Simulation summary

Crystal & Space group & Case & Functional & Remark & Result \\
\hline
Sr$_{4}$Te$_{3}$ & No. 166 & -2.4% uniaxial strain parallel to [1$\bar{1}$00] & r2SCAN+D3(BJ)-ATM & - & V/N 40 Å³ per atom \\
Ti$_{8}$MnWCo$_{2}$ & No. 12 & - & DFT (r2SCAN) & - & near-Fermi-level density of states (DOS, window half-width ≈ 0.4 eV) 1.202 states/eV per atom \\
CrGaBr$_{2}$F & No. 123 & NSP calculation & WC & doubtful: it includes the strain energy of another functional's geometry & energy relative to the FM-initialized state 1898 meV per Cr atom \\
Ag3HfF7 & Cm & -2.4% uniaxial strain along [100] & DFT (r2SCAN) & - & electron effective mass 0.66 m_e \\
In$_{6}$P$_{3}$NSb$_{2}$ & No. 156 & - & PET-MAD-S 1.6 (machine-learned potential) & - & lowest optical-branch frequency at the BZ center (negative for an imaginary mode) 25.68 cm-1 \\
Fe$_{3}$HoB$_{2}$ & P6/mmm, #191 & - & DFT (LDA) & doubtful & near-Fermi-level density of states (DOS, window half-width ≈ 0.2 eV) 1.948 states/eV per atom \\
CuAu-type NbIr & - & +2% uniaxial strain parallel to [001] & hybrid DFT (HSE06) & - & near-Fermi-level density of states (DOS, window half-width ≈ 0.2 eV) 0.601 states/eV per atom; average v$_{F}$ 8.699 10⁵ m/s; uniaxial stress (tension positive) 7.665 GPa \\
BiSc3O6 & R-3 & - & r2SCAN0 & - & strong optical absorption onset E$_{onset}$ at 10 μm⁻¹ 5.825 eV; spectral reflectance at 589 nm 12.16 %; n(589 nm) 2.071; absorption index k at 589 nm 0.000; n(193 nm) 2.852; absorption index k at 193 nm 0.520 \\
In$_{4}$AlPSb$_{4}$ & No. 160 & - & vdW-DF-cx & - & V/N 32 Å³ per atom \\
KTlC$_{2}$O$_{6}$ & No. 148 & - & DFT (r2SCAN) & - & optical transition energy (median) 8.266 eV \\
SrAgZn & No. 189 & - & DFT (r2SCAN) & - & formation energy per atom -0.2 eV/atom \\
Ag$_{2}$Pt$_{2}$Ga & No. 71 & - & PET-MAD-S 1.6 (machine-learned potential) & - & lowest optical-branch frequency at the BZ center (negative for an imaginary mode) 37.93 cm-1 \\